First-principles data

| compound | system | functional | result |
|---|---|---|---|
| the gas-phase protolysis Ni(tmeda)Cl2 + N2H4 → Ni(NH2NH)(tmeda)Cl + HCl | tmeda: tetramethylethylenediamine | ωB97X-D3(BJ) | distance between the newly bonded H and Cl atoms in the second product 1.28 angstrom; Mayer bond index for the H-Cl bond formed in the second product 0.99 |
| reactant complex (RC) of HfCl₄(g) + SiH(OSiH₃)₃(g) → Hf(Si(OSiH₃)₃)Cl₃(g) + HCl(g) | singlet; second reactant: a molecular model of a hydride; surface modeled: silica | ωB97X-D3(BJ) | H–Cl distance (bond formed in the reaction) 3.63 angstrom; H-Cl MBO (bond formed on reaction) 0.00 |